First-principles data

We ran PBEsol on HSE06 geometries on Be on Ga's site next to Mn on Ga's site in wurtzite GaN (space group P63mc) (charge -1, spin 2, about Cs symmetry, nucleus: Ga with 4 N at 1.95 to 1.96 Å, 3.18 Å from the atom with the most spin) and found that its quadrupole coupling eQVzz/h of ⁶⁹Ga is 3.37 MHz and its net spin on the atom (in its Voronoi cell) is 0.004 electrons.